Computed values

DFT-r2SCAN gives Sr3Li2Fe2O5Se2 (space group I4/mmm) a net magnetic moment of 0.67 μB per atom.

BEEF-vdW gives tetragonal AlNi₄Nd₂Si₃ (space group No. 115) a net magnetic moment of 0.68 μB per atom.

DFT-r2SCAN predicts that tetragonal Pd₁₂Mn₃V (space group No. 123) has a net magnetic moment of 0.96 μB per atom.

r²SCAN+D3(BJ) gives VSn3Se8 (space group P-3m1) (-0.75% biaxial strain in the (0001) plane) a net magnetic moment of 0.09 μB per atom.